DFT-PBEsol run on Mn₂Ge, (101̄0)-cut slab, about 14 Å thick, with titanium in place of the outermost manganese finished: avg. NN distance rNN = 2.423 Å, thickness t measured between outermost atomic centres = 13.30 Å, substituent–host nearest-neighbor distance in the film = 2.488 Å
HISS run on monoclinic PbHfCa₂O₆ (010) surface (#14), film thickness 11.6 Å (remark: doubtful: it includes the strain energy of another functional's geometry) finished: γ_surf = 1.32 J/m2
DFT (LDA) run on monoclinic Ga₂Ag₂Se₃Te (#5), substitutional P on the Se site (site 1 of 2), 1 out of 12 (remark: doubtful: it includes the strain energy of another functional's geometry) finished: ΔE_sub = 1.10 eV
DFT-HSE06 run on monoclinic Zr₂Lu₂O₇ (110) surface (#12), film thickness 10.9 Å finished: ionisation energy = 7.54 eV
DFT-r2SCAN run on tetragonal strontium hafnate, substitutional H on the O site (6-fold site), 1 out of 18 finished: ΔE_sub = 6.76 eV
DFT-HSE06 run on Nb3W2 (C2/m) finished: DOS within ~0.4 eV of EF = 0.724 states/eV per atom
DFT-r2SCAN run on tetragonal RuYSi (#129), neutral Ru self-interstitial, 24-atom supercell finished: greatest distance moved by any host atom = 0.212 Å
DFT-HSE06 run on rhombohedral AgInSe₂ (silver indium selenide) (#166), substitutional Cd on the Ag site, 1 out of 7 finished: calculated gap between the highest occupied and lowest unoccupied levels = 0.000 eV